{"compound": "amorphous Si0.8Sc0.2O1.63N0.18 on top of 1L WS2", "method": "r²SCAN", "remark": "a learned potential made the glass; this method failed its lab check", "gate dielectric density [g/cm^3]": 2.498, "ε_∞ of the gate dielectric": 2.560}
{"compound": "amorphous SiO1.71N0.19 on top of Ge", "method": "r²SCAN", "remark": "a learned potential made the glass; this method failed its lab check", "gate dielectric density [g/cm^3]": 2.292, "ε_∞ of the gate dielectric": 2.270}
{"compound": "amorphous Hf2Lu2O7 on top of GaN", "method": "r²SCAN", "remark": "a learned potential made the glass", "gate dielectric density [g/cm^3]": 9.002, "ε_∞ of the gate dielectric": 3.816}
{"compound": "amorphous Zr0.7Nb0.3O2.15 on top of SiGe3", "method": "r²SCAN", "remark": "a learned potential made the glass; this method failed its lab check", "gate dielectric density [g/cm^3]": 4.840, "ε_∞ of the gate dielectric": 4.393}
{"compound": "amorphous La0.7Sr0.3O1.35 on top of 4H-SiC", "method": "r²SCAN", "remark": "a learned potential made the glass", "gate dielectric density [g/cm^3]": 5.255, "ε_∞ of the gate dielectric": 3.734}
{"compound": "amorphous GaO1.29N0.14 on top of GaN", "method": "r²SCAN", "remark": "a learned potential made the glass", "gate dielectric density [g/cm^3]": 5.039, "ε_∞ of the gate dielectric": 3.616}
{"compound": "amorphous Ta2O5 on top of SiGe3", "method": "r²SCAN", "remark": "a learned potential made the glass; this method failed its lab check", "gate dielectric density [g/cm^3]": 6.855, "ε_∞ of the gate dielectric": 3.909}
{"compound": "amorphous Si0.6Al0.4O0.72N0.72 on top of GaAs", "method": "r²SCAN", "remark": "a learned potential made the glass; this method failed its lab check", "gate dielectric density [g/cm^3]": 2.559, "ε_∞ of the gate dielectric": 2.982}
{"compound": "amorphous Be0.9Ta0.1O1.15 on top of 4H-SiC", "method": "r²SCAN", "remark": "a learned potential made the glass", "gate dielectric density [g/cm^3]": 3.416, "ε_∞ of the gate dielectric": 2.841}
{"compound": "amorphous B0.6Si0.4O1.24N0.31 on top of 4H-SiC", "method": "r²SCAN", "remark": "a learned potential made the glass", "gate dielectric density [g/cm^3]": 2.010, "ε_∞ of the gate dielectric": 2.338}
{"compound": "amorphous Ho0.8Ta0.2O1.7 on top of Si", "method": "r²SCAN", "remark": "a learned potential made the glass; this method failed its lab check", "gate dielectric density [g/cm^3]": 8.463, "ε_∞ of the gate dielectric": 3.888}
{"compound": "amorphous BeO on top of InP", "method": "r²SCAN", "remark": "a learned potential made the glass; this method failed its lab check", "gate dielectric density [g/cm^3]": 2.383, "ε_∞ of the gate dielectric": 2.650}
{"compound": "amorphous Si0.6Ta0.4O1.6N0.4 on top of 1L MoTe2", "method": "r²SCAN", "remark": "a learned potential made the glass; this method failed its lab check", "gate dielectric density [g/cm^3]": 4.424, "ε_∞ of the gate dielectric": 3.121}
{"compound": "amorphous TaO2.14N0.24 on top of InAs", "method": "r²SCAN", "remark": "a learned potential made the glass; this method failed its lab check", "gate dielectric density [g/cm^3]": 7.272, "ε_∞ of the gate dielectric": 4.329}
{"compound": "amorphous Ta0.9Ge0.1O2.45 on GaN", "method": "r²SCAN", "remark": "a learned potential made the glass", "gate dielectric density [g/cm^3]": 6.379, "ε_∞ of the gate dielectric": 3.725}
{"compound": "amorphous Hf0.6Nb0.4O2.2 on top of SiGe3", "method": "r²SCAN", "remark": "a learned potential made the glass; this method failed its lab check", "gate dielectric density [g/cm^3]": 6.234, "ε_∞ of the gate dielectric": 3.920}
{"compound": "amorphous Si0.8Hf0.2O2 on top of Si", "method": "r²SCAN", "remark": "a learned potential made the glass; this method failed its lab check", "gate dielectric density [g/cm^3]": 3.265, "ε_∞ of the gate dielectric": 2.344}
{"compound": "amorphous B0.8Sc0.2O1.5 on top of GaAs", "method": "r²SCAN", "remark": "a learned potential made the glass; this method failed its lab check", "gate dielectric density [g/cm^3]": 2.054, "ε_∞ of the gate dielectric": 2.388}
{"compound": "amorphous Be0.7La0.3O1.15 on top of GaN", "method": "r²SCAN", "remark": "a learned potential made the glass", "gate dielectric density [g/cm^3]": 4.522, "ε_∞ of the gate dielectric": 3.423}
{"compound": "amorphous Si0.6Be0.4O1.6 on top of GaN", "method": "r²SCAN", "remark": "a learned potential made the glass", "gate dielectric density [g/cm^3]": 2.232, "ε_∞ of the gate dielectric": 2.231}
{"compound": "amorphous La0.6Lu0.4O1.5 on monolayer MoS2", "method": "r²SCAN", "remark": "a learned potential made the glass; this method failed its lab check", "gate dielectric density [g/cm^3]": 7.266, "ε_∞ of the gate dielectric": 4.047}
{"compound": "amorphous Ta0.8Hf0.2O2.4 on 4H-SiC", "method": "r²SCAN", "remark": "a learned potential made the glass", "gate dielectric density [g/cm^3]": 7.209, "ε_∞ of the gate dielectric": 3.856}
{"compound": "amorphous SiO0.44N1.04 on top of GaN", "method": "r²SCAN", "remark": "a learned potential made the glass", "gate dielectric density [g/cm^3]": 2.609, "ε_∞ of the gate dielectric": 3.225}
{"compound": "amorphous Zn0.6Ta0.4O1.6 on top of GaN", "method": "r²SCAN", "remark": "a learned potential made the glass", "gate dielectric density [g/cm^3]": 6.691, "ε_∞ of the gate dielectric": 3.977}
{"compound": "amorphous Zr0.6Ga0.4O1.1N0.47 on 4H-SiC", "method": "r²SCAN", "remark": "a learned potential made the glass", "gate dielectric density [g/cm^3]": 5.188, "ε_∞ of the gate dielectric": 4.954}
{"compound": "amorphous Y0.7Ge0.3O1.65 on top of GaN", "method": "r²SCAN", "remark": "a learned potential made the glass", "gate dielectric density [g/cm^3]": 4.659, "ε_∞ of the gate dielectric": 3.392}
{"compound": "amorphous Mg0.6Ga0.4O1.2 on GaSb", "method": "r²SCAN", "remark": "a learned potential made the glass; this method failed its lab check", "gate dielectric density [g/cm^3]": 3.887, "ε_∞ of the gate dielectric": 3.088}
{"compound": "amorphous SiO0.44N1.04 on top of InGaAs2", "method": "r²SCAN", "remark": "a learned potential made the glass; this method failed its lab check", "gate dielectric density [g/cm^3]": 2.609, "ε_∞ of the gate dielectric": 3.225}
{"compound": "amorphous GaTbO3 on monolayer WSe2", "method": "r²SCAN", "remark": "a learned potential made the glass; this method failed its lab check", "gate dielectric density [g/cm^3]": 6.681, "ε_∞ of the gate dielectric": 3.603}
{"compound": "amorphous Mg0.6La0.4O1.2 on GaN", "method": "r²SCAN", "remark": "a learned potential made the glass", "gate dielectric density [g/cm^3]": 4.620, "ε_∞ of the gate dielectric": 3.540}
{"compound": "amorphous B2Ca2O5 on top of 1L WSe2", "method": "r²SCAN", "remark": "a learned potential made the glass; this method failed its lab check", "gate dielectric density [g/cm^3]": 2.372, "ε_∞ of the gate dielectric": 2.517}
{"compound": "amorphous Y0.6Ti0.4O1.7 on top of 4H-SiC", "method": "r²SCAN", "remark": "a learned potential made the glass", "gate dielectric density [g/cm^3]": 4.413, "ε_∞ of the gate dielectric": 4.083}